First-principles data

With rev-vdW-DF2//r2SCAN+rVV10, we obtain for the reaction O-Zr(NEtMe)3* + H2O → O-Zr(NEtMe)2(OH)* + HNEtMe (co-reactant's ligand exchange; following O-H* + Zr(NEtMe)4 → O-Zr(NEtMe)3* + HNEtMe; the grafted Zr is bonded to one O and one OH of the surface) on amorphous Ta2O5 with 4.7 OH per nm² (1.27 nm² cell) (remark: not checked against measurements; one patch of a glass that a learned potential made; other bonds change too) a reaction energy (from the separated reactants to the separated products) of -0.22 eV, a reaction energy (from the separated reactants to the adsorbed products, before desorption) of -1.11 eV and a desorption energy of the gaseous product of 0.90 eV.
With r2SCAN meta-GGA, we obtain for $\mathrm{Mn_{Zr}}$ in Pb$_2$ZrTiO$_6$ (lead zirconate titanate 50/50) (space group R3m, no. 160) a distance from the Mn atom to its nearest neighbour, O (charge +3) of 1.67 Å, a displacement of the Mn atom from the lattice site (charge +3) of 0.14 Å, a distance from the Mn atom to its nearest neighbour, O (charge +2) of 1.64 Å, a displacement of the Mn atom from the lattice site (charge +2) of 0.28 Å, a distance from the Mn atom to its nearest neighbour, O (charge 0) of 1.85 Å and a displacement of the Mn atom from the lattice site (charge 0) of 0.19 Å.
Calculations on vacancy-assisted Sc migration in HfN (hafnium(III) nitride) (space group Fm$\bar{3}$m, no. 225) (substituting for Hf, as a complex with a vacant Hf site) with optB86b-vdW on r2SCAN geometries (remark: not checked against measurements; activation energies built on it missed their lab check) yield a migration barrier (in all three dimensions) of 4.71 eV and a top of the highest hop in which the guest moves (above the lowest guest-vacancy pair) of 3.99 eV.
Calculations on the entrance-channel complex of gas-phase protonolysis, Nb(N(CH$_3$)$_2$)5 + HCOOH → Nb(N(CH$_3$)$_2$)4(HCOO) + HN(CH$_3$)$_2$ (singlet spin state) with ωB97X-D3(BJ) yield a Nb-N distance (bond that the reaction breaks) of 2.18 Å, a Nb-N Mayer bond order (bond that the reaction breaks) of 0.57, a H-O distance (bond that the reaction breaks) of 1.06 Å, a H-O Mayer bond order (bond that the reaction breaks) of 0.75, a Nb-O distance (bond that the reaction forms) of 3.62 Å and a Nb-O Mayer bond order (bond that the reaction forms) of 0.07.
With HSE06 hybrid DFT, we obtain for $\mathrm{Mg_{Al}}$ in corundum (aluminium oxide) (net magnetization 1 μB (q = 0), 0 μB (q = -1)) (remark: from an extrapolated curve; such barriers missed their lab check, and real ones can be far lower) a classical capture barrier from the configuration-coordinate curves (hole capture at charge -1) of 0.06 eV and a Marcus capture barrier (hole capture at charge -1) of 0.08 eV.
Calculations on the structure obtained from a monolayer of MoS$_2$ by exchanging 2.9 S/nm² for 2 O apiece (periodic surface cell, 1.40 nm² in area) with r2SCAN+rVV10 (remark: a rebuilt layer, which a real surface needn't reach; from a provisional projection; this coverage is unstable against its neighbours, or a lower structure was missed) yield a mean O-Mo ICOHP (added O bonded to 3 Mo, with at least one of those over 0.6 Å above it) of -3.85 eV and a mean O-Mo bond order ICOBI (added O bonded to 3 Mo, with at least one of those over 0.6 Å above it) of 0.54.
With ωB97X-D3(BJ), we obtain for the product-complex minimum on the gas-phase potential energy surface for the protolysis Pt(OH)F$_5$ + H$_2$O → Pt(OH)$_2$F$_4$ + HF (triplet electronic state) an entropy at 298 K and 1 bar relative to the separated reactants of -137.3 J/(mol K), a F-H distance (shorter additional bond between the two reactants) of 1.53 Å, a F-H Mayer bond order (shorter additional bond between the two reactants) of 0.14, a F-H distance (longer additional bond between the two reactants) of 1.57 Å, a F-H Mayer bond order (longer additional bond between the two reactants) of 0.14 and a total Hirshfeld charge on the first reactant's atoms of -0.31 e.
With ωB97M-V/SMD//B3LYP-D4, we obtain for W–O bond cleavage in WO$_2$(OH)-OWO$_2$OH (a cluster model of WO$_3$) by Cl⁻ in aqueous solution (3 additional explicit water molecules, 1 M etchant, alternative to the lowest pathway found, incoming group binds to the metal first) (remark: this method missed its lab check; the metal has fewer neighbors than in many solids, so may react far more easily than its film; the metal may hold too few waters; ωB97M-V's barriers on metals are below measured ones; forms with a further bridge, which can be much lower, were left out) a Gibbs energy barrier at 25 °C (largest rise from the reactants or any minimum reached first) of 51.2 kJ/mol.
With r2SCAN on r2SCAN+rVV10 geometries, we obtain for intact adsorbed AlEt3 on bare AlN(10-10) (coverage 1.08 per nm²) (remark: partly dissociated, with a bond stretched by over 18%; at best metastable, as a reacted form is lower) a shift of the vacuum level by the adsorbate (relative to the adsorbate-free surface) of -0.51 eV.
With harmonic transition-state theory on optB88-vdW//rev-vdW-DF2, we obtain for the reaction Mo(CH2CHCH2)Cp(CO)2* → Mo(CH2CHCH)Cp(CO)2* + H* on Mo(110) precovered with 4.6 NH per nm² (1.75 nm² cell) (remark: the same calculation in rev-vdW-DF2 missed its lab check on clean surfaces' barriers; the barrier may be too high, as the path starts above the reactants' lowest state; may be too fast, as any rise to the separated fragments isn't counted) a log10 of the forward rate constant in s⁻¹ (200 °C) of 1.6, a log10 of the forward rate constant in s⁻¹ (300 °C) of 3.7, a log10 of the forward rate constant in s⁻¹ (400 °C) of 5.1 and a log10 of the reaction probability per collision from the gas (300 °C, if the layer doesn't block it) of 0.0.
With HSE06 hybrid DFT, we obtain for Mg on Hf's site next to W on Hf's site in monoclinic HfO2 (space group P21/c) (charge -1, spin 1/2, about C1 symmetry, nucleus: O with 3 Hf at 2.15 to 2.26 Å and 1 W at 2.17 Å, 2.17 Å from the atom with the most spin) a principal ¹⁷O hyperfine value (smallest in size) of 1.54 MHz, a principal ¹⁷O hyperfine value (middle in size) of 3.15 MHz, a principal ¹⁷O hyperfine value (largest in size) of -11.2 MHz and a core-polarization part of the isotropic ¹⁷O hyperfine coupling of 2.09 MHz.
Calculations on TaAl3 (space group I4/mmm) (D022 structure, in biaxial tension in (100), equal strains in the plane, free along its normal) with r2SCAN meta-GGA (remark: past the first instability in r2SCAN) yield a stiffness of the softest long-wavelength acoustic wave (at 9% biaxial strain) of 18.4 GPa.
With transition-state theory on r2SCAN+rVV10, we obtain for the reaction GeH3CH3(g) → GeH2CH3* + H* (dissociative adsorption) at the two atoms of one dimer (bare Ge and bare Ge) on Ge(001)-(2×1):H surface, apart from the reacting sites (slab model with a 2.56 nm² lateral cell) (remark: this method missed its lab check on barriers) a log10 of the rate of crossing the barrier in s⁻¹ (from the gas at 1 Torr, per free site, 300 °C) of 0.8, a log10 of the rate of crossing the barrier in s⁻¹ (from the gas at 1 Torr, per free site, 400 °C) of 1.0, a log10 of the rate of crossing the barrier in s⁻¹ (from the gas at 1 Torr, per free site, 500 °C) of 1.1, a log10 of the rate constant of crossing the barrier in s⁻¹ (from the adsorbed state, 300 °C) of 7.3, a log10 of the rate constant of crossing the barrier in s⁻¹ (from the adsorbed state, 400 °C) of 8.1 and a log10 of the rate constant of crossing the barrier in s⁻¹ (from the adsorbed state, 500 °C) of 8.6.
Calculations on H₃O⁺-assisted hydrolysis of AlCl₂(H₂O)–PH₂ (a cluster mimicking AlP) at the Al–P bond in water (hydrolytic pathway, 1 M etchant, 3 added explicit waters) with B3LYP-D4/C-PCM (remark: this method missed its lab check; the metal has fewer neighbors than in many solids, so may react far more easily than its film; the metal may hold too few waters; ωB97M-V's barriers on metals are below measured ones) yield a Gibbs energy rise at 25 °C (between the two points that set ωB97M-V's barrier) of 25.3 kJ/mol.
With r2SCAN ΔSCF, we obtain for an O atom (of a hydroxyl; neighbours In at 2.12 Å (which has 6 O), In at 2.24 Å (4 O), In at 2.50 Å (6 O); H at 1.003 Å; 1.0 Å from the defect) at interstitial H (charge -1; as a hydroxyl; nearest metals Zn at 2.4 Å, In at 2.6 Å, In at 2.9 Å, In at 3.0 Å and In at 3.0 Å) in amorphous ternary oxide containing indium and zinc in a mole ratio of 5 to 1 (remark: a learned potential made the glass; the structure isn't a minimum in HSE06; it may ionize in a larger cell; metals trap two of the electrons, and in HSE06 such forms are almost never as stable as charge +1; includes a lasting rearrangement of the glass; without the cell's charged background, about 0.2 eV higher per unit of positive charge) a core-level O 1s binding-energy shift (relative to its element's mean in the defect-free film) of 0.92 eV.
With r2SCAN on HSE06 geometries, we obtain for $\mathrm{Cr_{La}}$ in hexagonal lanthanum(III) oxide (space group P$\bar{3}$m1, no. 164) (charge -1, spin 2, about C1 symmetry, nucleus: Cr with 4 O at 2.00 to 2.11 Å, part of the defect and with the most spin) (remark: not checked against measurements) a quadrupole coupling eQVzz/h of ⁵³Cr of -21.9 MHz.